Computed values

Task: estimate the LDA + Landauer transport result for hcp Ti (20-23)[1-210] symmetric tilt boundary (remark: the same calculation in r2SCAN missed its lab check; its magnetic state is unsure).
Answer: RA_↑ 3.45 fΩ m² and spin-down RA product 3.45 fΩ m²